Simulation summary

amorphous In-Sn-W-Ga-O (cation ratio In:Sn:W:Ga = 50:25:18:7) / r2SCAN+rVV10 (remark: a learned potential made the glass) / mass per unit volume 6.775 g/cm^3 / E 96.9 GPa / average cation coordination number 5.63 / average bond length 2.071 Å / E_form -1.90 eV per atom